Computed values

Formula  Space group  Case  Method  Remark  Result
gaseous VS  -  name: vanadium monosulfide  ωB97X-D3(BJ)  -  zero-point vibrational energy 0.036 eV; harm. freq. 578 cm-1
In$_2$O$_3$ in the amorphous state  -  O atom (bonded to 3 In; 3.12 Å from the defect) at an O vacancy (charge +2; the missing O was bonded to 4 In; nearest metals In at 2.2 Å, In at 2.3 Å, In at 2.3 Å, In at 2.7 Å and In at 3.6 Å)  r²SCAN  such values missed their lab check; a learned potential made the glass; includes a lasting rearrangement of the glass  nuclear quadrupole coupling constant C_Q of ¹⁷O 4.62 MHz; asymmetry parameter of the nuclear quadrupole interaction 0.41
Ge-doped polar orthorhombic ZrO$_2$ (Pca2₁) with Ge on 6.25% of cation sites  -  0 GPa, one Zr$_{30}$Ge$_2$O$_{64}$ quasirandom supercell, lowest of the unconstrained ferroelectric switching paths found, 32 formula units  HSE06 on r2SCAN+rVV10 geometries  not checked against measurements; the path passes a structure below both polar states  ferroelectric switching barrier 4.7 meV per formula unit
SiO$_2$ on (001) silicon  -  mean line of the regular O atoms inside the amorphous SiO2 in a stack  PBEsol ΔSCF on HSE06 geometries  one small model of the interface  B.E. of the O 1s photoelectron line w.r.t. E$_v$ of Si, after calibration to one measured line 532.79 eV
the reaction SiF3* → SiF2* + F* on Si-terminated CoSi2(111)  -  -  harmonic transition-state theory on optB88-vdW//rev-vdW-DF2  the same calculation in rev-vdW-DF2 missed its lab check on barriers  log10(k$_f$/s⁻¹) at 200 °C 5.2; log10(k$_f$/s⁻¹) at 300 °C 6.5; log10(k$_f$/s⁻¹) at 400 °C 7.4; log10(k$_{rev}$/s⁻¹) at 300 °C, per site at unit coverages 11.2
[Ga(NO$_2$)(H$_2$O)$_5$]²⁺ dissolved in water  -  octahedral, singlet, ligand bound by 1 O; ligand, in any protonation state: nitrite  B3LYP-D4/C-PCM with no outer waters  -  bond length between Ga and the ligand O atom 1.951 Å; shortest Ga–OH2 bond length 2.002 Å; greatest gallium–oxygen bond length to an aqua ligand 2.019 Å
amorphous 10:1:1 indium-gallium-zinc oxide  -  In atom (bonded to 5 O; 2.52 Å from the defect) at an O vacancy (charge 0; the missing O was bonded to 4 In; nearest metals In at 2.0 Å, In at 2.0 Å, In at 2.5 Å, In at 3.0 Å and Zn at 3.4 Å)  LAK on r2SCAN geometries  such values missed their lab check, which had only other elements; a learned potential made the glass; it may ionize in a larger cell  C_Q (e²qQ/h) of ¹¹⁵In -358 MHz
3C-silicon carbide  -  interstitial Fe (Fe$_{\mathrm{i}}$), defect conc. 1E20/cm³, zero charge, 2 unpaired e⁻, temp. 300 K, relaxation-time approx.  PBEsol (partly with r2SCAN force constants) + T-matrix and Boltzmann transport  the same calculation in r2SCAN missed its lab check; leaves out scattering by the defect's spin or reorientation; may not be converged in the phonon mesh; from a small supercell, whose images affect the defect strongly; the force constants are rough  frequency below which phonons contribute 50% of κ$_L$ 2.0 THz; phonon mean-free-path threshold below which 50% of heat conduction occurs 1900 nm
surface-bound SiH on the (211) facet of rhodium  -  slab area 1.07 × 10⁻¹⁴ cm² per cell  r2SCAN+rVV10//rev-vdW-DF2  at best metastable in rev-vdW-DF2; the slab's lower magnetic state isn't used  E$_f$ per adsorbate at 16.9 nm⁻² (average, referenced to SiH$_4$(g) and H$_2$(g)) -1.33 eV
TiN(111), with a full layer of F in the places of the next N  -  surface Ti atom (bonded to 6 N; 3.6 Å below the surface's top heavy atom; one of 12 alike)  r2SCAN+rVV10  an idealized termination  shortest Ti-N bond distance 2.11 Å; longest Ti–N bond 2.13 Å
Ru(0001) with 1 ML of H in fcc hollow sites  -  reaction aniline → NHPh* + H* (by N-H scission), cell footprint 1.01 nm², gas pressure set to 10 Pa  transition-state theory on rev-vdW-DF2//r2SCAN+rVV10  this method missed its lab check on sticking probabilities  Arrhenius activation energy of the surface reaction starting from the adsorbed state at 250 °C 1.77 eV; lg(k/s⁻¹) for the reaction starting from the adsorbed state, 250 °C -4.7; log k$_b$ (base 10, backward reaction, s⁻¹) at 250 °C 12.6; decadic logarithm of the reaction probability per incident molecule at 250 °C -16.0
OH-terminated α-cristobalite SiO$_2$(101) bearing 4.9 single Si–OH groups per square nanometer  -  O atom (in BClHO; bonded to H and B; accepting an H bond from O, donating an H bond to O) of the adsorbed product of the step O-BCl2* + H2O → O-BCl(OH)* + HCl (earlier: BCl3 binds at O-H and loses Cl as HCl), 0.61 nm⁻² coverage  r2SCAN on r2SCAN+rVV10 geometries  the product may have lower forms  Bader charge on O in the ground state -1.44 e; Bader charge on core-ionised O, counting the hole's positive charge -0.89 e; Bader electrons gained by the adsorbate upon core-hole creation (overestimates the charge transfer) 0.16
gas-phase reaction Al(CH3)2Cp → Al(CH2)Cp + CH4  -  -  r2SCAN+rVV10//PBE0-D3(BJ)  not checked against measurements  ΔH$_r$(T = 298 K) 227.8 kJ mol⁻¹
an O vacancy with added 2 H near the interface of amorphous HfO2 on amorphous InGaZn4O7  -  5.4 Å into the amorphous HfO2 from interface 1  r²SCAN  one site in one model; the defect moves or rebonds away from this site; a lower structure may be missing; the passivant doesn't stay bonded at the defect; not checked against measurements  E$_b$ (positive = bound) vs. 2 isolated interstitial H atoms 4.7 Å into a-HfO$_2$, E$_F$ at the VBM of a-InGaZn$_4$O$_7$ -1.84 eV; dissociation energy into 2 separate interstitial H atoms 4.7 Å into amorphous HfO$_2$ (positive if bound), Fermi level at midgap in amorphous InGaZn$_4$O$_7$ -1.84 eV; E$_{bind}$ (>0 if bound) with respect to 2 separate H_i at 4.7 Å inside a-HfO$_2$, E$_F$ at the a-InGaZn$_4$O$_7$ conduction-band minimum -1.84 eV
RhAl  Pm-3m  free-standing 1.05 nm thick (110) film, 5 atomic layers, with 8 H atoms/nm² adsorbed in an ordered layer on the top face  r²SCAN  -  geometry-optimised interlayer separation (layers 1 and 2 from the top) 2.123 Å; geometry-optimised interlayer separation (layers 2 and 3 from the top) 2.105 Å; geometry-optimised interlayer separation (layers 3 and 4 from the top) 2.099 Å
CaNi$_2$P$_2$  No. 139  (110) single crystal, transport along [1$\bar{1}$1], fully diffuse surface scattering (p = 0)  r2SCAN + a Boltzmann size-effect model  not checked against measurements; its bulk resistivity comes from a calculation that missed its lab check  295 K resistivity of a 5 nm-thick film 21.9 μΩ cm; 295 K resistivity of a 10 nm-thick film 16.7 μΩ cm; 295 K resistivity of a 20 nm-thick film 14.0 μΩ cm
amorphous WO$_3$ surface bearing 4.1 OH groups per square nanometer, a model of the native oxide on W metal  -  tetrakis(tert-butoxo)hafnium adsorbed, 1.46 nm² of surface per supercell  rev-vdW-DF2//r2SCAN+rVV10  not checked against measurements; one patch of a glass that a learned potential made  molecular adsorption energy, E(surface + molecule) − E(surface) − E(molecule) -1.21 eV
Ta substituting for one Sc atom at a depth of 0.2 Å in Al/Sc-terminated Al$_3$Sc(111)  -  -  RPBE on rescaled rev-vdW-DF2 geometries  the same calculation in rev-vdW-DF2 missed its lab check on pure metals  reaction energy ΔE for host + Ta(s) → Ta-substituted host + Sc(s) 0.53 eV; segregation energy relative to the equivalent site 4.9 Å below the surface (negative if this site is favored) -0.31 eV
the reaction Mo(CH2CHCH2)(Cp)* → Mo(Cp)* + CH2CHCH2* on Mo(111)  -  -  rev-vdW-DF2  this method missed its lab check; the barrier may be too low, as DFT didn't follow the whole path  E$_{TS}$ − E$_{IS}$, with the adsorbed reactant as initial state 0.30 eV
HfZrO4  Pc  vacancy of Hf, polar orthorhombic phase, Hf and Zr in alternate (001) planes, charge -2, atom: Hf with 6 O at 2.01 to 2.22 Å, 3.9 Å from the defect  HSE06 ΔSCF on r2SCAN geometries  such values missed their lab check, which had only other elements; the frozen core may make Hf's shifts 10 to 20% too large  Hf 4f BE shift vs. pristine crystal -0.12 eV
(210) twinning boundary in the MnP-type phase of NiSi  -  -  r2SCAN + Landauer transport  this method missed its lab check on pure metals' clean boundaries  area-specific resistance 1.25 fΩ m²; average electron reflection coefficient 43.4 %; area-normalized Landauer conductance 0.3477 ×10¹⁵ S/m²
sulfur at the coincidence-lattice interface of molybdenum (110) with the titanium-terminated (111) face of TiN  -  one solute per 0.98 nm² of interface, lattice-matched at 14:13 surface cells with a 0.8° twist, mismatch strain of 0.2% and -2.7% taken up by TiN  GGA-PBEsol  the same calculation in r2SCAN missed its lab check; an idealized interface, with no sites tried inside the TiN  Rice-Wang embrittlement energy per solute atom, signed negative for embrittlers and positive for cohesion enhancers, solute ending up on the TiN fracture surface -3.30 eV
Al$_2$O$_3$ (amorphous, 7.2 surface OH per nm²)  -  Cl atom (bonded to Zr; one of 3 alike) of intact adsorbed ZrCl4, 0.90 nm⁻² coverage  HSE06 ΔSCF on r2SCAN+rVV10 geometries  its lab check passed, but had no case like this; one small patch, and a learned potential made the glass; the surface is metastable, as it has a lower form; a bond of the surface opens  chlorine 2p3/2 ionisation energy referred to the adsorbate-free surface's vacuum level after calibration against a single measured line 203.06 eV
complex of one oxygen vacancy and 2 hydrogen atoms near the a-SiO$_2$/a-InGaZnO$_4$ interface  -  a-InGaZnO$_4$ side of interface 1, d = 0.8 Å  r²SCAN  one site in one model; a lower structure may be missing; the passivant doesn't stay bonded at the defect; not checked against measurements  energy released on binding 2 free H atoms at constant charge +2 6.13 eV
reduced-density amorphous InGaZnO$_4$ (ρ = 5.53 g cm⁻³)  -  H atom (neighbours Ga at 1.58 Å (which has 3 O); nearest O at 2.50 and 2.59 Å) at an O vacancy holding one H (charge -1; as H on metal; the missing O was bonded to 1 In, 2 Ga and 1 Zn; nearest metals Ga at 1.8 Å, In at 2.5 Å, Ga at 2.5 Å, Zn at 2.7 Å and Zn at 2.9 Å)  r²SCAN  such values missed their lab check, which had only other elements; a learned potential made the glass; it may ionize in a larger cell; metals trap two of the electrons, and in HSE06 such forms are almost never as stable as charge +1; includes a lasting rearrangement of the glass  quadrupolar coupling C_Q(²H) 0.070 MHz; asymmetry parameter of the nuclear quadrupole interaction 0.18
dissociative ionization of gaseous TiI by electron impact to form Ti⁺ + I + 2 e⁻  -  -  CCSD(T)//ωB97X-D3(BJ)  not checked against measurements; includes a large, rough spin-orbit shift  minimum energy thermochemically required for the reaction at 0 K 9.84 eV
a free-standing (0001) film of 10 cation layers cut from wurtzite (P63mc) ZnO  -  bare  r2SCAN+rVV10  not checked against measurements; the relaxation didn't fully converge  avg. bond length (cation layer no. 7 from the +P surface) 1.959 Å; avg. bond length (cation layer no. 8 from the +P surface) 1.958 Å; avg. bond length (cation layer no. 9 from the +P surface) 1.950 Å; avg. bond length (cation layer no. 10 from the +P surface) 1.916 Å
the aqueous half-reaction [SnF3(OH)(H2O)2] + 2 e⁻ ⇌ [SnF3(OH)]²⁻ + 2 H2O  -  -  ωB97M-V/SMD//B3LYP-D4 with no outer waters and a literature proton hydration energy  this method missed its lab check; the method's mean absolute error on like measurements is 0.49 V  standard half-cell reduction potential versus SHE -0.20 V
diffusion of the Ni vacancy along the coincidence interface of Si-terminated NiSi2(111) with Si-terminated 3C-SiC(111)  -  matched at 9:13 surface cells, rotated by 13.9°, SiC strained by 2.9% and 2.9%  RPBE  the same calculation in r2SCAN missed its lab check; an idealized interface  energy barrier to migration along [$\bar{1}$01] 1.55 eV; energy barrier to migration along [1$\bar{2}$1] 1.55 eV; lowest-direction migration energy relative to bulk -0.29 eV; migration barrier in the easiest direction minus the bulk's, plus the segregation energy -0.91 eV
two-atom system of uncharged Co and Cd in free space  -  energetically most favorable electronic state identified  scalar-relativistic r2SCAN  -  energy of the highest occupied orbital at an internuclear distance of 1.3 Å -4.01 eV; energy of the highest occupied orbital at an internuclear distance of 1.4 Å -3.60 eV; energy of the highest occupied orbital at an internuclear distance of 1.5 Å -3.85 eV; energy of the highest occupied orbital at an internuclear distance of 1.6 Å -3.87 eV; energy of the highest occupied orbital at an internuclear distance of 1.8 Å -4.05 eV; energy of the highest occupied orbital at an internuclear distance of 2 Å -4.17 eV
a free-standing (111) film of 5 cation layers cut from monoclinic (P21/c) ZrO2  -  with 1 × (3 O replaced by 2 N) on each face per 49 Å² cell  r2SCAN+rVV10  not checked against measurements; the k-mesh can miss a band edge  E$_{vac}$ − E$_{CBM}$(bulk) averaged over both faces 2.45 eV
H-covered Si(001)-2×1, strained by +1.5% in its plane  -  reaction Si2H6(g) + H* → SiH3* + SiH4(g) (exchange with a surface group; the molecule's Si atom gives one of its own H atoms to the leaving group, and takes the surface's) at a surface Si atom, 2.44 nm² cell  transition-state theory on rev-vdW-DF2//r2SCAN+rVV10  not checked against measurements  common logarithm of the barrier-crossing frequency per free site, in s⁻¹, from the gas at 1 Torr and 400 °C -8.6; common logarithm of the barrier-crossing frequency per free site, in s⁻¹, from the gas at 1 Torr and 600 °C -6.0; common logarithm of the barrier-crossing frequency per free site, in s⁻¹, from the gas at 1 Torr and 800 °C -4.4; common logarithm of the barrier-crossing frequency per free site, in s⁻¹, from the gas at 1 Torr and 1000 °C -3.2; log10 of the rate constant in s⁻¹ from the adsorbed state at 400 °C -0.5; log10 of the rate constant in s⁻¹ from the adsorbed state at 600 °C 2.5